DFT-LDA gives Al1 Ni4 Zr5 (P4/m) (remark: doubtful: it includes the strain energy of another functional's geometry) a formation enthalpy of -0.4 eV per atom.
MACE-MPA-0 (machine-learned potential) gives Fe4Ni2InGa (P-4m2) a bulk modulus B0 of 161 GPa.
GGA-PBEsol gives Ba6AlSbAs (P-6) a density of states within about 0.2 eV of the Fermi energy of 0.807 states/eV per atom.
SevenNet-0 (machine-learned potential) predicts that Ga2 Ti1 (Cmmm) (remark: without LO-TO splitting) has a top zone-centre optical mode of 229 cm⁻¹.
GGA-PBEsol predicts that Zr2CoSb (P21/m) has a θD from elastic constants of 343.5 K.
r²SCAN predicts that Cu5Ag4 (I4/m) (on the lattice of Pd5Ag4) has an average distance from each atom to its closest neighbor of 2.617 Å and an avg. 1NN shell distance (Cu site) of 2.738 Å.
SG4 gives La2Al2Pb3Ge (P3m1) (+1.6% uniaxial strain along [11-20], other dimensions held) a density of states within about 0.2 eV of the Fermi energy of 0.548 states/eV per atom.
GGA-PBEsol predicts that Co5 Ni3 Pd1 Pt1 (Amm2) has a mass density of 11.25 g/cm³, an average distance from each atom to its closest neighbor of 2.476 Å, a cell length a of 3.641 Å, a unit-cell edge length b of 3.545 Å, a c-axis length of 17.67 Å and a Co-site bond length averaged over the 12 nearest neighbours of 2.527 Å.
r2SCAN+SOC predicts that O2 Sb1 Ti3 (P-3m1) (P = 12 GPa) has a density of states within about 0.2 eV of the Fermi energy of 0.741 states/eV per atom.
PET-MAD-S 1.6 (machine-learned potential) predicts that As1 Ga6 P3 Sb2 (P3m1) (remark: without LO-TO splitting) has a top zone-centre optical mode of 375 cm⁻¹.
HSE predicts that Ag2 Co1 Cs2 Mg1 S4 (C222) has a threshold energy for strong absorption (10 per micrometer) of 3.908 eV, a power reflection coefficient at 589 nm of 13.17 %, an index of refraction n for 589 nm light of 2.139, an optical extinction coefficient at a wavelength of 589 nm of 0.000, an index of refraction n for 193 nm light of 2.039 and an optical extinction coefficient at a wavelength of 193 nm of 1.370.
r²SCAN predicts that Al2 Co2 Si1 (P-3m1) has a density of states within about 0.2 eV of the Fermi energy of 0.588 states/eV per atom, a Hill-averaged shear modulus GH of 105.8 GPa, a Hill-averaged Young's modulus of 264.3 GPa, a C11 of 312.8 GPa, a C12 of 136.5 GPa and a C13 of 89.34 GPa.
DFT-LDA gives Al1 Co5 Ir1 Mo1 (Amm2) (-0.5% (100) biaxial strain) (remark: doubtful: the average over energy may be far from the value at the Fermi level itself, and can even change the other way) a density of states within about 0.2 eV of the Fermi energy of 1.226 states/eV per atom.
r²SCAN predicts that Cu4 P3 Sr1 (P4/mmm) has a mean atomic volume of 15 Å^3/atom.
HSE predicts that Ag1 Au3 Cr2 Pd2 (Fmmm) has a bulk modulus B0 of 127 GPa.
evGW@r2SCAN gives Ba1 Li2 O4 Si1 (I-42m) (-2% (100) biaxial strain) a theoretical VBM–CBM gap of 7.9 eV.
HSE12s gives Nb2Rh2In (I4/mmm) (remark: doubtful: it relaxed to a cell whose proportions differ from the given one's by over 8%) a theoretical VBM–CBM gap of 0.0 eV.
DSH predicts that cinnabar-type HgO (+1.5% (10-10) biaxial strain, out-of-plane dimension fixed) has a theoretical min. direct gap of 3.542 eV.
DFT-LDA gives O3 Ru2 (C2/m) a theoretical VBM–CBM gap of 0.0 eV.
r²SCAN gives Cu2 Si2 Zn1 (C2/m) a theoretical VBM–CBM gap of 0.0 eV.
r²SCAN gives HgCdSeTe (P3m1) (-1.2% uniaxial strain along [1-100]) a mean strain normal to the load axis of 0.439 %.
r²SCAN gives Ni3 Sb2 (Ibam) (+2% (001) biaxial strain) a density of states within about 0.2 eV of the Fermi energy of 0.433 states/eV per atom, a strain-induced change in total energy of 6.993 meV/atom and an average of the two in-plane principal stresses (tension taken as positive) of 3.406 GPa.
HSE predicts that As1 I6 In1 K2 (R3) has a formation enthalpy of -0.9 eV per atom.
GGA-PBEsol predicts that Al2 As3 In1 (Imm2) ([001] axis strained uniaxially by +2%) has a theoretical VBM–CBM gap of 0.9 eV.